DFT results

1. BaSrZrS2Te2 (#63): HSE06 (remark: doubtful: the cell and its end members may not have kept one structure) excess enthalpy over a mechanical mixture of I4/mmm Ba2ZrS2Te2 and I4/mmm Sr2ZrS2Te2 3.571 meV/atom